Calculated properties

diamond cubic Si (No. 227), Pt_Si–Te_Si center, charge +1, spin 1/2, about Cs symmetry, nucleus: Te with 3 Si at 2.57 Å and 1 Pt at 2.59 Å, part of the defect, 2.59 Å from the atom with the most spin by HSE06 (remark: rough, as it's sensitive to the k-mesh; the isotropic part lacks core polarization; in a test radical the isotropic part was over 25% off the all-electron value) -> ¹²⁵Te principal hyperfine coupling of smallest magnitude 103 MHz, tellurium-125 hyperfine principal value, middle by magnitude 107 MHz, principal hyperfine constant A of ¹²⁵Te with the greatest absolute value 125 MHz
B4 ZnO, Te_O, charge +1, spin 1/2, about C1 symmetry, nucleus: Te with 4 Zn at 2.51 to 2.64 Å, part of the defect and with the most spin by HSE06 (remark: the isotropic part lacks core polarization; in a test radical the isotropic part was over 25% off the all-electron value) -> ¹²⁵Te principal hyperfine coupling of smallest magnitude 1145 MHz, tellurium-125 hyperfine principal value, middle by magnitude 1150 MHz, principal hyperfine constant A of ¹²⁵Te with the greatest absolute value -1158 MHz